DFT results

Task: estimate the r2SCAN meta-GGA result for a CsCl-type osmium monosilicide(210) slab.
Answer: vacuum work function 4.9 eV

Task: estimate the r2SCAN meta-GGA result for a Zr5Ge4(11-22) slab (space group P6_3/mcm, hexagonal).
Answer: vacuum work function 4.0 eV

Q: What does r2SCAN+U+rVV10 give for a scheelite-type europium(II) molybdate(001) slab?
A: The vacuum work function is 4.1 eV.

Task: estimate the r2SCAN+rVV10 result for a SrAg2Sn2(103) slab (space group I4/mmm, tetragonal).
Answer: vacuum work function 3.9 eV